DFT results

compound & system & theory & remark & result \\
\hline
dissociation of adsorbed Si$_{2}$H$_{6}$ into adsorbed SiH$_{3}$SiH$_{2}$ and H on Cl-precovered Rh(111) (6.0 Cl atoms per nm²) & supercell area of 1.01 nm² & RPBE//rev-vdW-DF2 & a bond is so stretched that an adsorbate may be little more than its pieces; an adsorbed state may be short-lived; the saddle has no imaginary mode on a rigid slab; the saddle is mainly another motion than the bond's breaking & reverse activation barrier from the separately adsorbed products 2.12 eV \\
dissociation of adsorbed Ru(PF$_{3}$) into adsorbed Ru and adsorbed PF$_{3}$ on the Ru(0001) surface at an initial oxygen coverage of 9.8 atoms/nm² & supercell area of 1.02 nm² & optB88-vdW//rev-vdW-DF2 & the same calculation in rev-vdW-DF2 missed its lab check on clean surfaces' barriers; the layer rearranges into a higher form than its reference, and a lower one may exist; the barrier may be too high, as the path starts above the reactants' lowest state; the saddle has no imaginary mode on a rigid slab & reverse activation barrier from the separately adsorbed products 1.12 eV \\
the reaction SiH4* → SiH3* + H* on Si-terminated tetragonal MoSi2(112) precovered with 14.5 F per nm² & 1.24 nm² cell & optB88-vdW//rev-vdW-DF2 & the same calculation in rev-vdW-DF2 missed its lab check on clean surfaces' barriers; the surface itself rearranges; the layer rearranges into a higher form than its reference, and a lower one may exist; an adsorbed state may be short-lived; the layer has a lower arrangement that the search missed; the barrier may be too high, as the path starts above the reactants' lowest state; the saddle has no imaginary mode on a rigid slab; may include a further rebuilding of the surface & reverse activation barrier from the separately adsorbed products 1.19 eV \\
H$_{2}$(ads) → 2 H(ads) on Mo(321) with 10.8 preadsorbed O atoms per nm² & supercell area of 1.11 nm² & RPBE//rev-vdW-DF2 & - & reverse activation barrier from the separately adsorbed products 1.20 eV; saddle-point energy with respect to the gaseous reactant 0.06 eV; coverage-induced shift of the transition-state energy from its clean-surface value, both relative to the gas phase 0.31 eV \\
reaction Ni(acac)* → Ni* + acac* on Al/Ni-terminated NiAl(110) precovered with 6.4 O per nm² & 0.94 nm² cell, acac: acetylacetonate & r2SCAN+rVV10//rev-vdW-DF2 & the same calculation in rev-vdW-DF2 missed its lab check on clean surfaces' barriers; the saddle has no imaginary mode on a rigid slab; the search may have missed a lower arrangement of the layer & reverse activation barrier from the separately adsorbed products 0.37 eV; coverage-induced shift of the transition-state energy from its clean-surface value, both relative to the gas phase -0.39 eV \\
reaction Ti(cyclo[CCHCHCHCH])* → Ti* + cyclo[CCHCHCHCH]* on Si-terminated C54-TiSi2(111) precovered with 2.2 Ti(Cp) per nm² & supercell area of 1.82 nm² & rev-vdW-DF2 & this method missed its lab check on clean surfaces' barriers; the program warned about an electronic state; only an estimate, as no saddle converged & reverse activation barrier from the separately adsorbed products 0.32 eV \\
the reaction HF* → F* + H* on Ir(111) precovered with 7.8 F per nm² & 1.03 nm² cell & optB88-vdW//rev-vdW-DF2 & the same calculation in rev-vdW-DF2 missed its lab check on clean surfaces' barriers; only an estimate, as no saddle converged; a reactant or product has no intact minimum & reverse activation barrier from the separately adsorbed products 0.60 eV; saddle-point energy with respect to the gaseous reactant 0.49 eV; coverage-induced shift of the transition-state energy from its clean-surface value, both relative to the gas phase 0.15 eV \\
reaction Al(Cp)* → Al* + (Cp)* on Al-terminated θ-CuAl2(001) precovered with 10.9 Al per nm² & supercell area of 1.46 nm² & RPBE//rev-vdW-DF2 & an adsorbed state may be short-lived & reverse activation barrier from the separately adsorbed products 0.74 eV \\
surface reaction Co(CO)$_{3}$(NO)(a) → Co(CO)$_{3}$(a) + NO(a) on Si-terminated CoSi$_{2}$(111) with O preadsorbed at 2.7 atoms nm⁻² & supercell area of 1.12 nm² & RPBE//rev-vdW-DF2 & the surface itself rearranges; DFT didn't follow the whole path & reverse activation barrier from the separately adsorbed products 2.32 eV; saddle-point energy with respect to the gaseous reactant 1.31 eV \\
the reaction OH* → H* + O* on Co/Si-terminated CoSi(100) precovered with 15.4 Si per nm² & 1.17 nm² cell & rev-vdW-DF2 & this method missed its lab check on clean surfaces' barriers; the surface itself rearranges; the layer rearranges into a higher form than its reference, and a lower one may exist; the barrier may be too high, as the path starts above the reactants' lowest state & reverse activation barrier from the separately adsorbed products 1.77 eV \\